DD-PBE0 run on La2HfZrO7 [Cm] finished: computed band gap = 6.65 eV
WC run on CaRh2P2 [I4/mmm] finished: computed band gap = 0.00 eV
HISS+SOC run on Ba2LaNbO6 [R-3, no. 148], (0001)-plane biaxial strain: -0.8% finished: computed band gap = 5.44 eV
HSE03 run on Al5InAs6 [P-31m, no. 162], -3% axial strain in the [1-100] direction finished: computed band gap = 0.00 eV
r2SCAN+D3(BJ)-ATM+SOC run on Ag3TaSSe3 [R3m, no. 160], (0001)-plane biaxial strain: -2.25% finished: computed band gap = 1.79 eV
hybrid DFT (HSE06) run on In4B3Sb3As4 [R3m, no. 160] finished: computed band gap = 0.00 eV
hybrid DFT (HSE06) run on Li2Be2PAs [P-6m2, no. 187] finished: computed band gap = 1.92 eV
MS1 run on Zr4Ti4Si3Ge [I4mm] finished: computed band gap = 0.00 eV
r2SCAN+SOC run on Pd2Tl3 [P-3m1, no. 164], (10-10) in-plane biaxial strain of -2.4%, no out-of-plane cell relaxation finished: computed band gap = 0.00 eV
hybrid DFT (HSE06) run on CdMg4O5 [I-4m2, no. 119], +6.75% [001]/[100] shear strain finished: computed band gap = 3.32 eV
DFT (LDA) run on YSc3In4 [I4/mmm, no. 139] finished: computed band gap = 0.00 eV
B1WC run on Ga3P2As [Imm2, no. 44], in the Al3P2As lattice finished: computed band gap = 2.12 eV